AgZn2BO4 [I-42m], (100) surface, 7.1 Å film; MACE-MPA-0 (machine-learned potential); γ_surf 1.17 J/m^2
(100)-oriented tetragonal Cs₂PbCl₂At₂ surface [I4/mmm], thickness t = 11.3 Å; DFT-LDA (remark: doubtful: it includes the strain energy of another functional's geometry); γ_surf 0.18 J/m^2
(101)-oriented tetragonal Mg₃PtAu₂ surface [P4/mmm], thickness t = 12.1 Å; DFT-LDA (remark: doubtful: it includes the strain energy of another functional's geometry); γ_surf 1.45 J/m^2
LaIrSbO [P4/nmm], (100) surface, 10.5 Å film; GGA-PBEsol; γ_surf 1.10 J/m^2